Computed values

* AlBN2 (space group P3m1), external pressure of 4 GPa: AM05 electron effective mass m* 0.49 m_e
* defect chalcopyrite zinc gallium telluride: SCAN electron effective mass m* 0.35 m_e
* Ge2ZrTiO6 (space group I4mm): GGA-PBE electron effective mass m* 0.46 m_e
* InAlO3 (space group R3c), under biaxial strain of +1% in the (11-20) plane: BLYP+D3 electron effective mass m* 0.30 m_e
* silica (space group P6222): GLLB-SC electron effective mass m* 0.56 m_e; vs experimental value: SiO2 (amorphous): electron mass 0.5 m_e (film, tunnelling effective mass, thermally grown thin oxide, Fowler-Nordheim tunnelling)
* MgIr2O4 (space group Fd-3m), under biaxial strain of +3% in the (001) plane: GGA-PBE (remark: doubtful) electron effective mass m* 0.54 m_e
* silver tantalate (space group R-3c), +1.5% strain applied along the [0001] axis: DFT-LDA electron effective mass m* 0.45 m_e
* LiSbSe2 (space group R-3m): WC electron effective mass m* 0.16 m_e